Computed values

| Compound | Symmetry | expt. | Functional | net spin moment [μB/atom] |
|---|---|---|---|---|
| Cu1 Fe1 O1 S1 | #6 | - | BLYP | 0.00 |
| B1 GdN | - | saturation moment per atom 3.3 μB (0 K) | PBE+U | 3.50 |